First-principles data

1. Hf₃Si₂ in #127: optPBE-vdW electronic DOS in a window of about ±0.4 eV centered on the Fermi energy 0.681 states/eV per atom
2. NiCuAl4 in P-3m1: r²SCAN electronic DOS in a window of about ±0.4 eV centered on the Fermi energy 0.361 states/eV per atom
3. GeSiSn₂ in #40, point defect Geᵢ⁰, 32-atom cell: HSE06 electronic DOS in a window of about ±0.4 eV centered on the Fermi energy 0.093 states/eV per atom
4. B₂V₃ in #127, point defect F_B, 1 in 12: OFR2 electronic DOS in a window of about ±0.4 eV centered on the Fermi energy 0.410 states/eV per atom
5. ClHgIn in #139: LDA electronic DOS in a window of about ±0.4 eV centered on the Fermi energy 0.088 states/eV per atom, elastic tensor component C11 47.55 GPa, elastic tensor component C12 49.27 GPa, elastic tensor component C13 33.11 GPa, elastic tensor component C33 56.21 GPa, elastic tensor component C44 11.28 GPa
6. AlCuPt₂ in #123, point defect Hg_Al, 1 in 8: PBEsol electronic DOS in a window of about ±0.4 eV centered on the Fermi energy 0.241 states/eV per atom
7. HfMoNbO₈Ti in #3: PBEsol electronic DOS in a window of about ±0.4 eV centered on the Fermi energy 0.357 states/eV per atom, spin polarisation in the vicinity of the Fermi level 54.99 %, maximum spin magnetic moment on a single atom 1.831 μ_B, mixing energy relative to NbMoTi₂O₈ and NbMoHf₂O₈ in the C222 structure 3.266 meV/atom
8. Hf₂NbS₈Sn in #10: rVV10 electronic DOS in a window of about ±0.4 eV centered on the Fermi energy 0.277 states/eV per atom, isotropic shear modulus μ (Hill approximation) 23.80 GPa, E_VRH 59.22 GPa, isotropic Poisson ratio (VRH) 0.244
9. CrNTi in #129, point defect Ti_Cr⁰, 24-atom cell: LDA electronic DOS in a window of about ±0.4 eV centered on the Fermi energy 0.571 states/eV per atom
10. Au₄InSb₂Sn in #139, point defect Cd_Au (next to 2 In, 2 Sb and 2 Sn), 1 in 16: r2SCAN+rVV10 electronic DOS in a window of about ±0.4 eV centered on the Fermi energy 0.440 states/eV per atom
11. CoCuHfSc in #216: BEEF-vdW electronic DOS in a window of about ±0.4 eV centered on the Fermi energy 0.770 states/eV per atom, spin polarisation in the vicinity of the Fermi level -1.00 %, maximum spin magnetic moment on a single atom 0.294 μ_B
12. Ge₄MoRu₃ in #146: PBEsol electronic DOS in a window of about ±0.4 eV centered on the Fermi energy 0.633 states/eV per atom
13. fluorite-type CoSi₂ in #225: r²SCAN electronic DOS in a window of about ±0.4 eV centered on the Fermi energy 0.346 states/eV per atom
14. B2 AlRu, point defect Be_Al, 6.25% Be: rev-vdW-DF2 electronic DOS in a window of about ±0.4 eV centered on the Fermi energy 0.776 states/eV per atom
15. Se₅Ta₂Te₃W₂ in #1, point defect V_W⁰ (next to 3 Se and 3 Te), 24-atom cell: r2SCAN+rVV10 electronic DOS in a window of about ±0.4 eV centered on the Fermi energy 0.330 states/eV per atom
16. V6PtIn in Pm-3, neutral In vacancy, 32-atom cell: HSE06 electronic DOS in a window of about ±0.4 eV centered on the Fermi energy 0.810 states/eV per atom